Simulation summary

At the optB88-vdW//rev-vdW-DF2 level, the elementary step *Al(CH3)3F + *WOF3 → *Al(CH3)2F + *WO(CH3)F3 on the W(110) surface (remark: the same calculation in rev-vdW-DF2 missed its lab check; a pose with a barely broken bond is lower; a lower path, on which other bonds change too, may exist; further bonds break past the saddle) shows an Ea relative to separately adsorbed reactants of 1.33 eV.
According to RPBE, a N interstitial defect adjacent to a vacancy on the Al sublattice in HfAl in Cmcm, orthorhombic (in a hole beside the vacant site) (remark: not checked against measurements) has a formation energy relative to that of off-center N on Al's site of -0.37 eV.
At the rev-vdW-DF2//r2SCAN+rVV10 level, the etch step (*As)2(*AsBr)GaBr → the surface without it + GaBr(g) (GaBr leaving; once the site has reacted with 1 Br2) on bare GaAs(110) (1.35 nm² cell) (remark: not checked against measurements; it's only for a move to another site) shows a reaction energy to the adsorbed final state, before desorption of 1.10 eV.
According to r²SCAN, a polar-face SiO2/4H-SiC structure with one Si atom near the interface replaced by Hf (2.5 Å into the amorphous SiO2 from interface 2, the C face, (000-1), of 4H-SiC against SiO2, at a site bonded to 1 C + 3 O, Fermi level at the VBM of 4H-SiC, against hcp Hf and Si) (remark: one site in one model; includes a wider rearrangement of the stack; its rebonding leaves an atom further out short of a bond; not checked against measurements) has a formation energy, charge state +1 of -1.24 eV, a formation energy, charge state 0 of 0.08 eV, a formation energy, charge state -1 of 0.80 eV and a formation energy, charge state -2 of 2.96 eV.
At the r2SCAN with HSE06 band edges + a polaron self-interaction correction level, Ca on Sc's site in cubic Sc2O3 in Ia-3 (on the 8a site with 6 O neighbours at a mean 2.12 Å) (remark: a charge may not be stable; such peaks were too low in GaN; this method missed its lab check on levels) shows an emission peak energy for radiative electron capture in charge state 0 of 3.75 eV.
At the ωB97X-D3(BJ) level, the gas-phase insertion reaction of GeH2 with SiH(CH3)3 giving CH3Si(CH3)2GeH3 shows an entropy change of the reaction at 298 K and 1 bar of -149.3 J/(mol K) and a reaction zero-point energy change ΔE_ZPE of 11.6 kJ mol⁻¹.
At the r²SCAN level, interstitial Au in NbSi2 in P6222 (remark: not checked against measurements) shows an E_sol(Au) vs. bulk Au of 4.02 eV.
According to RPBE on r2SCAN geometries, diffusion of interstitial Ni in NbN in P-6m2, hexagonal (remark: not checked against measurements) has a migration barrier within the (001) plane of 3.61 eV, an Em (3D), upper bound of 3.78 eV and a highest saddle-point energy along the Ni diffusion path relative to bulk Ni of 9.36 eV.
According to r2SCAN+rVV10, the band of the scissor of NH2 bonded to Hf (mixed with the scissor of NH2 bonded to Si; one mode per cell) at the reacting site before the step N-Hf(NH2)(NMe2)2* + NH3 → N-Hf(NH2)2(NMe2)* + HNMe2 (earlier: Hf(NMe2)4 binds at N-H and loses NMe2 as HNMe2, then NH3 replaces the grafted group's NMe2 with NH2, releasing HNMe2) on β-Si3N4(0001) surface terminated with 6.0 NH2 and 6.0 NH per nm² (1.5 nm² surface cell) has a relative weight of the specified vibration in the band of 50 %.
At the PBEsol on r2SCAN+rVV10 geometries level, a shorted capacitor of wurtzite Al0.67Sc0.33N (0001) between Mo(110) electrodes (8 cation planes thick, ordered alloy with zigzag chains of the rarer cation, bcc Mo strained to fit the film, single domain, with Mg in place of all the outermost cations at its top interface, polarized toward the top interface) (remark: the same calculation in HSE06 missed its lab check; an interface reacted) shows an electron injection barrier at the electrode from which the polarization points away of 0.59 eV, an electron barrier height for polarization directed toward the interface of 0.78 eV, a depth of the valence-band maximum below the electrode Fermi level (P away from the interface) of 2.11 eV and a hole Schottky barrier height with polarization pointing toward the interface of 1.92 eV.
According to r2SCAN+rVV10, P21/c HfO2 with 6.25% of the cations replaced by Mg and 12.5% by Nb (relaxed lattice parameters and positions (zero stress), one Hf26Nb4Mg2O64 SQS, no configurational averaging) has an average effective coordination number of O of 3.4 and a mean O bond length of 2.111 Å.
At the r2SCAN+rVV10 level, the etch step (*Ge)Ge(OH)3 + H2O(g) + NH3(g) → *GeH + Ge(OH)4(g) + NH3(g) (H2O breaking the last Ge-Ge back bond, with NH3 as the proton's relay; once the site has reacted with 2 H2O) on Ge(100)-(2×1), with one H on each dimer atom (1.28 nm² cell) (remark: this method missed its lab check on barriers) shows an activation energy from the adsorbed state of 0.99 eV, an energy of the transition state with respect to the infinitely separated reactants of -0.09 eV and an effective activation energy Ea,eff (largest rise from any state to any subsequent state, desorption included) of 1.36 eV.
At the r2SCAN+rVV10//rev-vdW-DF2 level, formation of cyclo[C(O)CCHCHCCCH2CH2]* and H* from cyclo[C(O)CCH2CHCCCH2CH2]* on the Ir(100) facet (remark: the same calculation in rev-vdW-DF2 missed its lab check) shows a reaction barrier measured from the adsorbed reactant of 0.66 eV.
At the HSE06 level, one added water molecule (whole or as two hydroxyls) in amorphous Ga-Zn oxide (Ga:Zn = 1:2) (at a site beside a void where it rests at charge 0 as two hydroxyls, with O bonded to Ga at 1.86 Å, Ga at 1.88 Å, and O bonded to Zn at 2.01 Å, Zn at 2.06 Å, Zn at 2.07 Å) (remark: a learned potential made the glass; not checked against measurements, and a related check on crystals missed; one site in one model; includes a lasting rearrangement of the glass) shows an energy of two hydroxyls relative to the intact molecule of -0.23 eV.
According to r2SCAN+rVV10//rev-vdW-DF2, the reaction Ni(acac)2* → Ni(acac)* + acac* on Ni/Si-terminated NiSi(111) precovered with 2.6 Si per nm² (1.54 nm² cell, acac: acetylacetonate) (remark: the same calculation in rev-vdW-DF2 missed its lab check on clean surfaces' barriers; DFT didn't follow the whole path) has a reaction barrier measured from the adsorbed reactant of 0.09 eV and an Ea,app (from the gas-phase reactant) of -2.28 eV.
According to r2SCAN+rVV10, a C atom (bonded to H, O and 2 C) of intact adsorbed AlMe2(OiPr) on bare GaN(10-10) (coverage 1.01 per nm²) (remark: at best metastable, as a reacted form is lower) has a d_C-H of 1.10 Å, a d_C-O of 1.46 Å, a length of the C–C bond of 1.51 Å and a height z (z = 0 at the top heavy atom of the adsorbate-free surface) of 3.0 Å.